formula; space group; case; method; remark; formation enthalpy [eV]
TaC; P63mc; neutral Ta vacancy (site 1 of 3), 36-atom cell, Ta-rich; GGA-PBE; doubtful: it includes the strain energy of another functional's geometry; 4.16
GeBiSbTe4; R3m; neutral germanium self-interstitial (Ge_i), relative to the pure elements, supercell of 28 atoms; LDA; doubtful: it includes the strain energy of another functional's geometry; 1.11
Sn2S2SeTe; P3m1; neutral Se-on-S antisite (site 1 of 4), 36-atom cell, from the pure elements; LDA; doubtful: it includes the strain energy of another functional's geometry; 0.18
BaSi2; P6/mmm; neutral Si vacancy, 36-atom cell, Ba-rich; GGA-PBEsol; -; -0.27
In2GaN3; P3m1; neutral gallium monovacancy (V_Ga) (site 2 of 2), relative to the pure elements, supercell of 36 atoms; PBEsol+D3(BJ); doubtful: it includes the strain energy of another functional's geometry; 7.71
In2GaTe2Se; P3m1; neutral selenium monovacancy (V_Se), relative to the pure elements, supercell of 24 atoms; LDA; doubtful: it includes the strain energy of another functional's geometry; 1.60
SbNiO3; R3; neutral antimony monovacancy (V_Sb) (site 1 of 2), relative to the pure elements, supercell of 40 atoms; r²SCAN; doubtful; 1.63
In2AlNSb2; P3m1; neutral Al vacancy, 24-atom cell, from the pure elements; GGA-PBE; doubtful: it includes the strain energy of another functional's geometry; 2.30
ScInZr2N4; R3m; neutral Zr vacancy (site 2 of 2), 32-atom cell, from the pure elements; r²SCAN; -; 3.18
PtCuAsS2; Cmc21; neutral S vacancy (next to 1 As, 2 Cu and 1 Pt), 30-atom cell, from the pure elements; r²SCAN; -; 2.08
Y2AlN3; R3; neutral nitrogen monovacancy (V_N) (next to 1 Al and 3 Y), relative to the pure elements, supercell of 24 atoms; GGA-PBE; doubtful: it includes the strain energy of another functional's geometry; 4.18
GaAlP2; R3m; neutral gallium monovacancy (V_Ga), relative to the pure elements, supercell of 28 atoms; r²SCAN; doubtful: it includes the strain energy of another functional's geometry; 4.95
Si6GeC5; P31m; neutral carbon on the silicon site (C_Si) (site 1 of 3), relative to the pure elements, supercell of 36 atoms; RPBE+D3; doubtful: it includes the strain energy of another functional's geometry; 3.85
FeSe; P4/nmm; neutral Fe vacancy, under -1.5% of biaxial strain in the (001) plane, 32-atom cell, Se-rich; rev-vdW-DF2; doubtful: the cells may be in different spin or electronic states, so their differences needn't come from the stated change; -0.04
Sn2GeSiO8; I-4; neutral tin monovacancy (V_Sn) (8-fold site), relative to the pure elements, supercell of 24 atoms; SCAN; doubtful: it includes the strain energy of another functional's geometry; 11.94
SnSiO4; Cmmm; neutral oxygen monovacancy (V_O) (next to 1 Si and 2 Sn), biaxial ε∥ = +1% on (001) ≡ {001}_tet, 24 atoms/cell, μi from the pure elements; GGA-PBE; doubtful: it includes the strain energy of another functional's geometry; 3.39